Computed values

cubic TiFeRhGa intermetallic in F$\bar{4}$3m, at 600 K by r2SCAN => ω at 50% κ$_{ph}$ accumulation 114 cm-1, ω at 90% κ$_{ph}$ accumulation 222 cm-1
hexagonal MoO$_{3}$ (molybdic oxide) in P6$_{3}$/m, at 300 K by r2SCAN => phonon thermal conductivity 4.1 W/m·K, isotopically pure lattice thermal conductivity 4.1 W/m·K, κ$_{L}$ at 100 nm grain size 2.9 W/m·K, phonon thermal diffusivity D$_{ph}$ 2.1 mm²/s, heat capacity at constant volume (C$_{v}$) 1.95 MJ/(m³ K), heat-capacity-weighted anharmonic phonon linewidth as a percentage of frequency 2.2
Sn4TeSe2S in P2/m, electrons by r2SCAN + spin-orbit coupling (remark: The undoped crystal's own electrons and holes change the coefficient by 10 μV/K or more up to 10²⁰ per cm³ at 300 K, up to 10²⁰ at 600 K and up to 10²⁰ at 900 K, and the second set's often at heavier doping and lower temperature too. Those values, of which some even have their sign reversed, hang on the overlap, and on giving electrons and holes the same relaxation time. r2SCAN can close a real gap. HSE06 gives these bands no gap) => Seebeck coefficient (1e+18 cm⁻³ doping, 900 K) 7 uV/K, Seebeck coefficient (1e+19 cm⁻³ doping, 900 K) -1 uV/K, Seebeck coefficient (1e+20 cm⁻³ doping, 900 K) -57 uV/K, Seebeck coefficient (1e+21 cm⁻³ doping, 900 K) -86 uV/K
hexagonal ordered W$_{0.5}$Mo$_{0.5}$S$_{2}$ in P$\bar{6}$m2, at 300 K by r2SCAN+rVV10 => median group velocity of heat-carrying phonons along the direction of lowest thermal conductivity 1.5 km s⁻¹, median lifetime of heat-carrying phonons along the direction of lowest thermal conductivity 72 ps
ZnO (zinc(II) oxide), conduction electrons by r2SCAN + spin-orbit coupling => Seebeck coefficient (1e+18 cm⁻³ doping, 900 K) -434 uV/K, Seebeck coefficient (1e+19 cm⁻³ doping, 900 K) -243 uV/K, Seebeck coefficient (1e+20 cm⁻³ doping, 900 K) -93 uV/K
hexagonal CaGa$_{2}$ intermetallic in P6$_{3}$/mmc, mobile holes (h⁺) by r2SCAN + spin-orbit coupling (remark: The undoped crystal's own electrons and holes change the coefficient by 10 μV/K or more up to 10²⁰ per cm³ at 300 K, up to 10²⁰ at 600 K and up to 10²¹ at 900 K, and the second set's often at heavier doping and lower temperature too. Those values, of which some even have their sign reversed, hang on the overlap, and on giving electrons and holes the same relaxation time. r2SCAN can close a real gap. HSE06 gives these bands no gap) => Seebeck coefficient (1e+18 cm⁻³ doping, 300 K) -12 uV/K, Seebeck coefficient (1e+19 cm⁻³ doping, 300 K) -12 uV/K, Seebeck coefficient (1e+20 cm⁻³ doping, 300 K) -10 uV/K, Seebeck coefficient (1e+21 cm⁻³ doping, 300 K) 14 uV/K
monoclinic UB$_{2}$O$_{6}$ (uranyl metaborate) in C2/c by HSE06 => electronic part of the relative permittivity (ε$_{el}$) 2.97, refr. index 1.72, linear birefringence 0.110, reflectance R (hν < E$_{g}$) 0.071, high-frequency polarizability α$_{∞}$ 10.6 Å³ per formula unit
monoclinic indium hafnium fluoride In$_{3}$HfF$_{7}$ in Cm by r2SCAN+rVV10 => volume per atom 18.9 Å3/atom
trigonal NOPTh$_{2}$ in P3m1 by r2SCAN => 298 K rms displacement ⟨u_c²⟩^(1/2) of nitrogen atoms 0.072 angstrom, root mean square atomic displacement (N, ⊥ c, 298 K) 0.077 angstrom
CuMg2InSe4 in Cm, holes by r2SCAN + spin-orbit coupling (remark: The undoped crystal's own electrons and holes change the coefficient by 10 μV/K or more up to 10¹⁸ per cm³ at 300 K, up to 10¹⁹ at 600 K and up to 10²⁰ at 900 K, and the second set's often at heavier doping and lower temperature too. Those values, of which some even have their sign reversed, hang on the gap, and on giving electrons and holes the same relaxation time. r2SCAN usually makes a gap too narrow. HSE06 gives these bands a gap of 1.02 eV) => peak τ-scaled power factor σS²/τ at 300 K 12 ×10¹⁰ W/(m K² s), peak τ-scaled power factor σS²/τ at 600 K 24 ×10¹⁰ W/(m K² s), peak τ-scaled power factor σS²/τ at 900 K 33 ×10¹⁰ W/(m K² s)
monoclinic lanthanum yttrium oxide LaY$_{3}$O$_{6}$ in C2 by r2SCAN (remark: signs depend on the cell's orientation) => piezoelectric matrix element d$_{34}$ (strain-charge form) -0.5 pC/N, piezoelectric matrix element d$_{36}$ (strain-charge form) 0.1 pC/N
wurtzite magnesium selenide by r2SCAN+rVV10 and r2SCAN => frequency of the most intense Raman mode 268 cm-1, area percentage of the strongest Raman peak 48, differential Raman cross section per unit volume of the strongest line 22 ×10⁻⁹ per cm per sr, Raman efficiency (total) 45 ×10⁻⁹ per cm per sr, mean optical dielectric constant 4.24 [measured: MgSe (rock salt, Fm-3m): electronic permittivity = 5.9]
monoclinic Al$_{3}$FO$_{4}$ in Cc, at 600 K by r2SCAN => phonon thermal conductivity 6.2 W/m·K, isotopically pure lattice thermal conductivity 6.2 W/m·K, κ$_{L}$ at 100 nm grain size 5.3 W/m·K, phonon thermal diffusivity D$_{ph}$ 1.5 mm²/s, heat capacity at constant volume (C$_{v}$) 4.11 MJ/(m³ K), heat-capacity-weighted anharmonic phonon linewidth as a percentage of frequency 2.5
tetragonal EuKNaNbO$_{5}$ in P4/nmm by r2SCAN => 298 K rms displacement ⟨u_c²⟩^(1/2) of potassium atoms 0.220 angstrom, root mean square atomic displacement (K, ⊥ c, 298 K) 0.123 angstrom, 298 K rms displacement ⟨u_c²⟩^(1/2) of sodium atoms 0.094 angstrom, root mean square atomic displacement (Na, ⊥ c, 298 K) 0.092 angstrom, 298 K rms displacement ⟨u_c²⟩^(1/2) of europium atoms 0.085 angstrom, root mean square atomic displacement (Eu, ⊥ c, 298 K) 0.069 angstrom
monoclinic calcium hafnium zirconium nitride Ca$_{3}$HfZr$_{2}$N$_{6}$ in C2/m by r2SCAN + spin-orbit coupling (remark: The undoped crystal's own electrons and holes change the coefficient by 10 μV/K or more up to 10¹⁸ per cm³ at 900 K, and the second set's often at heavier doping and lower temperature too. Those values hang on the gap, and on giving electrons and holes the same relaxation time. r2SCAN usually makes a gap too narrow. HSE06 gives these bands a gap of 1.38 eV) => intrinsic electron or hole concentration at 600 K 2e+16 cm^-3, intrinsic electron or hole concentration at 900 K 5.6e+17 cm^-3
cubic lithium thallium fluoride LiTl$_{3}$F$_{6}$ in Fm$\bar{3}$m by r2SCAN => rms atomic displacement of lithium per Cartesian direction at 0 K 0.097 angstrom, rms atomic displacement of thallium per Cartesian direction at 0 K 0.043 angstrom, rms atomic displacement of fluorine per Cartesian direction at 0 K 0.079 angstrom